crystal  space group  method  result
Tl2GeF4  Fmm2  r2SCAN  energy spacing of the two uppermost valence bands 1.06 eV
Mg9Si5 (magnesium silicide)  #176  HSE06  average electron effective mass 0.22 m_e
La4Sn2N (lanthanum tin nitride)  #11  r2SCAN  heat of formation -1.06 eV per atom
CsCO2F  P21/m  r2SCAN  m*_DOS (electrons) 0.60 m_e; effective density of states in the conduction band at 300 K 1.2e+19 per cm³; CB1–CB2 separation 1.03 eV; hole eff. mass 25 m_e; mdh* 19 m_e; Nv at 300 K 2.1e+21 per cm³
Ba6Ga2I3Br  #12  r2SCAN+rVV10  Ba–Ga nearest-neighbor distance 3.30 Å; Ba–Br nearest-neighbor distance 3.41 Å; Ba–I nearest-neighbor distance 3.59 Å
bismuth diselenide  #1  r2SCAN+rVV10  theoretical Eg^dir 1.23 eV; theoretical electronic band gap Eg with SOC included 0.48 eV
BaWS4 (barium tungsten sulfide)  #14  r2SCAN+rVV10  theoretical band-gap energy 2.01 eV
Ca-Pd-In compound Ca5Pd6In  #71  r2SCAN  number of 4d electrons per palladium atom in filled states 9.6; barycentre of the filled part of the Pd 4d band referenced to the Fermi energy -2.83 eV; number of 5s electrons per indium atom in filled states 1.3; barycentre of the filled part of the In 5s band referenced to the Fermi energy -5.98 eV; number of 5p electrons per indium atom in filled states 2.4; barycentre of the filled part of the In 5p band referenced to the Fermi energy -2.84 eV
La3Fe2Al3  C2/m  r2SCAN with spin–orbit coupling  magnetocrystalline anisotropy energy per unit volume 0.57 MJ/m³; magnetocrystalline anisotropy (MCA) 0.33 meV per magnetic atom; μ₀H_K 6.3 T; magnetic hardness parameter κ 3.76; theoretical maximum energy product 10 kJ/m³; spin part of the magnetisation 0.22 T
Rh-Pd-Zn compound Rh3PdZn4  #139  r2SCAN  heat of formation -0.50 eV per atom
Zr-In-Ga compound ZrInGa2  #123  r2SCAN  optical reflectivity R at 450 nm 60 %; optical reflectivity R at 550 nm 60 %; optical reflectivity R at 633 nm 60 %; optical reflectivity R at 650 nm 61 %
Sr2RhPd3As4  P-4m2  r2SCAN  strontium 4d density of states at the Fermi energy per eV per strontium atom 0.37; rhodium 4d density of states at the Fermi energy per eV per rhodium atom 1.28; palladium 4d density of states at the Fermi energy per eV per palladium atom 0.38; arsenic 4s density of states at the Fermi energy per eV per arsenic atom 0.053; arsenic 4p density of states at the Fermi energy per eV per arsenic atom 0.54
V2WCr  Fm-3m  r2SCAN  heat of formation 0.02 eV per atom
Mo-Cr compound Mo4Cr5  #139  r2SCAN  net magnetization 0.00 Bohr magnetons per atom
La-Mg-Fe-Al compound LaMgFeAl2  #123  r2SCAN  average Bader volume of La 26.1 Å3; average Bader volume of Mg 8.1 Å3; average Bader volume of Fe 37.0 Å3; average Bader volume of Al 16.8 Å3
CaV2Ru3  P4/mmm  r2SCAN  real relative permittivity (n² − k²) at 633 nm 11; ε2 at 633 nm 41